DFT results

Task: estimate the r²SCAN result for the 119Sn Mössbauer spectrum of SnPtMg [No. 62].
Answer: δ_IS (Sn, rel. to CaSnO3 or SnO2) 1.65 mm/s, quadrupole splitting ΔE_Q of Sn 1.08 mm/s, zz component of the Sn electric-field-gradient tensor in its principal axis system -12.4 ×10²¹ V/m² and tin electric field gradient (EFG) asymmetry parameter 0.55

Q: What does r²SCAN give for Ba2YHfO6 [Fm-3m]?
A: The highest pure quadrupole resonance frequency of oxygen is 0.728 MHz.

Task: estimate the r²SCAN result for GaZn2La8 [No. 12].
Answer: partial DOS of La 5d states at E_F per eV and La atom 0.91, partial DOS of La 4f states at E_F per eV and La atom 0.11, partial DOS of Zn 3d states at E_F per eV and Zn atom 0.011, partial DOS of Ga 4s states at E_F per eV and Ga atom 0.033 and partial DOS of Ga 4p states at E_F per eV and Ga atom 0.51

Q: What does r²SCAN give for Ir3CoLa2Si4 [No. 115]?
A: The average atomic basin volume of lanthanum from Bader analysis is 19.4 Å³, the average atomic basin volume of cobalt from Bader analysis is 14.0 Å³, the average atomic basin volume of iridium from Bader analysis is 23.8 Å³ and the average atomic basin volume of silicon from Bader analysis is 12.4 Å³.

Task: estimate the r²SCAN+U result for FeNiZnLaO6 [No. 8].
Answer: zz component of the La electric-field-gradient tensor in its principal axis system -15.3 ×10²¹ V/m², lanthanum electric field gradient (EFG) asymmetry parameter 0.46, unsigned quadrupole coupling constant (QCC) of La 76.2 MHz, highest pure quadrupole resonance frequency of lanthanum 16.0 MHz, zz component of the Zn electric-field-gradient tensor in its principal axis system -2.21 ×10²¹ V/m² and zinc electric field gradient (EFG) asymmetry parameter 0.28

Task: estimate the r²SCAN result for Cs2PdTeO6 [P-3m1].
Answer: effective mass of conduction electrons within the a–b plane 16 m₀ and electron effective mass along [001] 2.5 m₀

Task: estimate the r²SCAN+U result for CoCaF5 [No. 14].
Answer: ΔE to next VB (same spin) 0.00 eV

Task: estimate the r²SCAN+rVV10 result for In3NbCs7As5 [No. 2].
Answer: average atomic basin volume of cesium from Bader analysis 40.9 Å³, average atomic basin volume of niobium from Bader analysis 16.6 Å³, average atomic basin volume of indium from Bader analysis 37.2 Å³ and average atomic basin volume of arsenic from Bader analysis 40.8 Å³